Calculated properties

| crystal | space group | theory | result |
|---|---|---|---|
| orthorhombic NNaO2W | P212121, orthorhombic | r2SCAN+rVV10 | density 7.30 g cm⁻³; formation energy ΔEcp relative to the most competing phases 56 meV atom⁻¹; E_coh per atom 5.75 eV per atom |
| tetragonal TiNi2Zn2 intermetallic | I4/mmm, tetragonal | PBE | density 7.46 g cm⁻³; formation energy ΔEcp relative to the most competing phases 13 meV atom⁻¹; E_coh per atom 3.73 eV per atom; density of states at the Fermi level 0.33 per eV per atom |